According to r2SCAN, a Mg3PtPd(0 0 1) slab (Cmcm) (film 9.1 angstroms in thickness) has a work function Φ of 4.14 eV. According to PBEsol, a (001) slab of LaAu (around 9 angstroms thick, outermost gold swapped out for copper) has a work function Φ of 2.74 eV.